DFT results

## clean (0001) facet of Ru, reaction Ru(tmm)(CO)3 → C7H5O3Ru* + H* (by C-H scission; Ru(tmm)(CO)3 = tricarbonyl(trimethylenemethane)ruthenium) at a full inhibitor layer of benzenethiol (bound by PhSH → C6H5S* + ½ H2; 1.9 per nm²), 1.57 nm² surface unit cell
rev-vdW-DF2//r²SCAN+rVV10 results
remark: not checked against measurements; the inhibitors move aside, over an unknown barrier; the top may be a constrained point on the way into the layer
TS energy relative to separated reactants: 0.70 eV
surface reaction barrier starting from the adsorbed state: 1.21 eV
shift of the transition-state energy by the inhibitor, inhibited less uninhibited surface, each at its best site: 3.73 eV

## a-HfO₂ with an OH site density of 6.7 sites/nm², reaction [C4H7O2]* + Hf(NMe2)4 → NMe2* + [C4H7O2]Hf(NMe2)3* (Hf(NMe2)4 = tetrakis(dimethylamido)hafnium) at a full inhibitor layer of butanoic acid (bound by nPrCOOH + OH* → C4H7O2* + H2O; 5.0 per nm²), 1.19 nm² surface unit cell
r²SCAN+rVV10 results
remark: not checked against measurements; from a constrained structure, not a true saddle; one patch of a glass that a learned potential made
TS energy relative to separated reactants: 2.39 eV
surface reaction barrier starting from the adsorbed state: 3.09 eV

## clean (111) facet of Cu, reaction Ru(tmm)(CO)3 → Ru(tmm)(CO)2* + CO* (Ru(tmm)(CO)3 = tricarbonyl(trimethylenemethane)ruthenium) at a full inhibitor layer of 1-hexene (bound by BuCHCH2 → C6H11* + ½ H2; 2.7 per nm²), less one molecule per cell,, 1.48 nm² surface unit cell
r²SCAN+rVV10 results
remark: not checked against measurements; an unconfirmed saddle; the inhibitors move aside, over an unknown barrier
TS energy relative to separated reactants: -0.55 eV
surface reaction barrier starting from the adsorbed state: 0.53 eV
shift of the transition-state energy by the inhibitor, inhibited less uninhibited surface, each at its best site: 0.07 eV

## amorphous SiO2 with 4.1 OH per nm², reaction O-H* + MoCl5 → O-MoCl4* + HCl at a full inhibitor layer of phenol (bound by phenol + OH* → C6H5O* + H2O; 4.1 per nm²), less one molecule per cell,, 1.45 nm² cell
rev-vdW-DF2//r²SCAN+rVV10 results
remark: not checked against measurements; one patch of a glass that a learned potential made; the slab has a lower form
TS energy relative to separated reactants: 1.77 eV
surface reaction barrier starting from the adsorbed state: 2.39 eV
shift of the transition-state energy by the inhibitor, inhibited less uninhibited surface, each at its best site: 2.08 eV
ΔE, separated reactants → adsorbed products: 1.50 eV
overall energy change of reaction from isolated reactants to isolated products: 1.21 eV

## clean TiN(100) surface, reaction [C2H5S]* + Ru(tmm)(CO)3 → [C2H5S]Ru(tmm)(CO)2* + CO (Ru(tmm)(CO)3 = tricarbonyl(trimethylenemethane)ruthenium) at a full inhibitor layer of diethyl disulfide (bound by Et2S2 → 2 C2H5S*; 2.8 per nm²), less one molecule per cell,, 1.78 nm² surface unit cell
r²SCAN+rVV10 results
remark: not checked against measurements; a higher saddle may lie on the way; from a constrained structure, not a true saddle
TS energy relative to separated reactants: 1.76 eV
surface reaction barrier starting from the adsorbed state: 2.59 eV

## bare W(110), reaction [C7H5O2]* + MoCl5 → Cl* + [C7H5O2]MoCl4* at a full inhibitor layer of benzoic acid (bound by PhCOOH → C7H5O2* + ½ H2; 2.0 per nm²), 1.48 nm² cell
r²SCAN+rVV10 results
remark: not checked against measurements; from a constrained structure, not a true saddle
TS energy relative to separated reactants: -1.23 eV
surface reaction barrier starting from the adsorbed state: 0.69 eV